Computed values

With DFT (LDA), we obtain for (Sr, W)-codoped t-ZrO2 (P42/nmc) with dopants on 6.25% and 6.25% of cation sites, respectively (no applied stress, one SQS realization with cell contents Zr28Sr2W2O64) (remark: not checked against measurements) an average ion-clamped dielectric constant ε_∞ of 5.57.

Calculations on t-phase Hf0.75Zr0.25O2 (P42/nmc) with 6.25% Mg (cation-site basis) and 3.12% compensating O vacancies (O-site basis) (no applied stress, one SQS realization with cell contents Hf23Zr7Mg2O62) with DFT-PBEsol (remark: not checked against measurements; the tetragonal cell is distorted, and is tetragonal only on average) yield an average ion-clamped dielectric constant ε_∞ of 5.08.

Calculations on polar Pca2₁ HfO2 containing Ag on 6.25% of cation sites together with compensating O-site vacancies on 4.69% of O sites (no applied stress, one SQS realization with cell contents Hf30Ag2O61) with DFT-PBEsol (remark: not checked against measurements) yield an average ion-clamped dielectric constant ε_∞ of 5.14.

Calculations on polar orthorhombic (Pca21) HfO2 with Ca on 6.25% of the cation sites and W on 6.25% of the cation sites (stress-free, one quasi-random Hf28Ca2W2O64 cell) with DFT-PBEsol (remark: not checked against measurements) yield an average ion-clamped dielectric constant ε_∞ of 5.25.

Calculations on ZrO2:Na (6.25 cat%) in the monoclinic P21/c phase with compensating V_O on 4.69% of sites (no applied stress, one SQS realization with cell contents Zr30Na2O61) with DFT (LDA) (remark: not checked against measurements) yield an average ion-clamped dielectric constant ε_∞ of 5.05.

Calculations on tetragonal (P42/nmc) ZrO2 with Ho on 18.8% of the cation sites and compensating vacancies on 4.69% of the O sites (stress-free, one quasi-random Zr26Ho6O61 cell) with DFT-PBEsol (remark: not checked against measurements; the tetragonal cell is distorted, and is tetragonal only on average; nearer to cubic than to tetragonal) yield an average ion-clamped dielectric constant ε_∞ of 5.32.

With DFT-HSE06, we obtain for polar orthorhombic (Pca21) HfO2 with Y on 12.5% of the cation sites and Mo on 6.25% of the cation sites (no applied stress, one SQS realization with cell contents Hf26Y4Mo2O64) (remark: not checked against measurements) an average ion-clamped dielectric constant ε_∞ of 4.47.

Calculations on monoclinic (P21/c) Hf0.5Zr0.5O2 with Na on 6.25% of the cation sites and compensating vacancies on 4.69% of the O sites (stress-free, one quasi-random Hf15Zr15Na2O61 cell) with DFT-r2SCAN (remark: not checked against measurements) yield an average ion-clamped dielectric constant ε_∞ of 4.50.

With DFT-HSE06, we obtain for polar orthorhombic Hf0.5Zr0.5O2 (space group Pca2_1) with 6.25% of the cations replaced by Y and 3.12% of the anions replaced by H (no applied stress, one SQS realization with cell contents Hf15Zr15Y2O62H2) (remark: not checked against measurements) an average ion-clamped dielectric constant ε_∞ of 4.52.

With DFT-r2SCAN, we obtain for Al/Cl co-substituted tetragonal Hf0.5Zr0.5O2 of space group P42/nmc, with Al on 6.25% of cation sites and Cl on 3.12% of anion sites (no applied stress, one SQS realization with cell contents Hf15Zr15Al2O62Cl2) (remark: not checked against measurements; the tetragonal cell is distorted, and is tetragonal only on average; the cell is held, and may deform if free) an average ion-clamped dielectric constant ε_∞ of 4.78.

With DFT-HSE06, we obtain for tetragonal (P42/nmc) HfO2 with La on 6.25% of the cation sites and V on 6.25% of the cation sites (stress-free, one quasi-random Hf28La2V2O64 cell) (remark: not checked against measurements; the tetragonal cell is distorted, and is tetragonal only on average; the cell is held, and may deform if free) an average ion-clamped dielectric constant ε_∞ of 4.48.

Calculations on t-phase HfO2 (P42/nmc) with 6.25% La (cation-site basis) and 1.56% compensating O vacancies (O-site basis) (lattice-matched to the polar phase's (111) plane under +3% biaxial strain, own minimum-energy orientation, cation disorder from a single Hf30La2O63 SQS) with r2SCAN+rVV10 (remark: not checked against measurements; the tetragonal cell is distorted, and is tetragonal only on average) yield an average ion-clamped dielectric constant ε_∞ of 4.63.